Computed values

* O vacancy near the Al2O3/In-terminated InP(001) interface, 0.1 Å into the amorphous Al2O3 from interface 1, the upper cation-terminated (001) face of InP against Al2O3, at a site bonded to 1 Al + 2 In: TASK (remark: one site in one model; includes a wider rearrangement of the stack; a charge may be bound only by the small cell; the same calculation in HSE06 missed its lab check) (0/-1) charge transition level above the VBM of InP 1.62 eV